Simulation summary

Q: What does HISS give for a vacancy on a W site near the interface of amorphous HfO2 on monolayer WS2 (3.1 Å into the monolayer WS2 from interface 2, at a site bonded to 6 S) (remark: one site in one model; a metastable level in HSE06; the carrier is trapped on other atoms nearby; the same calculation in HSE06 missed its lab check)?
A: The ε(0/-1) − E_VBM (monolayer WS2) is 0.67 eV.